{"formula": "ordered In₀.₅Al₀.₅P", "sg": "P-4m2", "case": "titanium interstitial", "xc": "HSE06", "remark": "a lower state may be missing; less sure for a partly filled d or f shell; this method missed its lab check", "(3+/2+) level relative to the valence band maximum [eV]": 0.60, "(3+/2+) level's depth below the conduction band minimum [eV]": 1.67, "(2+/1+) level relative to the valence band maximum [eV]": 0.88, "(2+/1+) level's depth below the conduction band minimum [eV]": 1.38, "(1+/0) level relative to the valence band maximum [eV]": 2.22, "(1+/0) level's depth below the conduction band minimum [eV]": 0.05}
{"formula": "monoclinic ZrO2", "sg": "P21/c", "case": "Mn on Zr's site, net spin 4 μB at charge +1 and 3 μB at charge 0", "xc": "HISS", "remark": "the spin is unsure; the host itself traps this carrier about as well; this method missed its lab check", "(1+/0) level relative to the valence band maximum [eV]": 1.21, "(1+/0) level's depth below the conduction band minimum [eV]": 4.93}
{"formula": "A-type La₂O₃", "case": "nitrogen-on-oxygen substitution, net spin 1 μB at charge +2 and 0 μB at charge +1", "xc": "HISS", "remark": "one charge is never the lowest (negative U); this method missed its lab check", "(2+/1+) level relative to the valence band maximum [eV]": 2.66, "(2+/1+) level's depth below the conduction band minimum [eV]": 3.23}
{"formula": "wurtzite GaN", "case": "silicon-on-gallium substitution paired with a cadmium-on-gallium substitution, in its lowest form at each charge", "xc": "HSEsol", "remark": "not checked against measurements", "(1+/0) level relative to the valence band maximum [eV]": 0.12, "pressure coefficient of the (+1/0) transition level relative to the valence band maximum [meV/GPa]": -2, "d[EC − ε(+1/0)]/dP [meV/GPa]": 39}